Calculated properties

DFT-LDA predicts that a sheet of TaSe2 (R-3m) (4 layers) has a density of states within about 0.2 eV of the Fermi energy of 0.572 states/eV per atom.

HISS gives the Y2NO(11-20) surface (R-3m, no. 166) (10.2 Å slab) a density of states within about 0.2 eV of the Fermi energy of 0.221 states/eV per atom.

HSE12s predicts that the (110) surface of Co5CuGa4 (P4/mmm) (4.0 Å film) has a density of states within about 0.2 eV of the Fermi energy of 0.214 states/eV per atom, a spin polarization near the Fermi level of 8.83 % and a largest on-site spin moment of 2.062 Bohr magnetons.

hybrid DFT (HSE06) gives the (100) surface of ZrWCoSi2 (I-4m2) (7.5 Å film) a density of states within about 0.2 eV of the Fermi energy of 0.431 states/eV per atom, a spin polarization near the Fermi level of 53.47 % and a largest on-site spin moment of 1.746 Bohr magnetons.

DFT (PBEsol) gives the Au2GaTe3(010) surface (Cc, no. 9) (6.6 Å slab) a density of states within about 0.2 eV of the Fermi energy of 0.481 states/eV per atom.

r2SCAN+D4 gives the MgLa3Al2(11-20) surface (P-3m1, no. 164) (8.0 Å slab) a density of states within about 0.2 eV of the Fermi energy of 0.959 states/eV per atom.

DFT (r2SCAN) gives the (11-20) surface of Ti3VC2Sb2 (P3m1) (4.8 Å film) a density of states within about 0.2 eV of the Fermi energy of 0.537 states/eV per atom.

SG4 gives a sheet of TaMoS2Se2 (Pmc21) (2 layers) a density of states within about 0.2 eV of the Fermi energy of 0.518 states/eV per atom.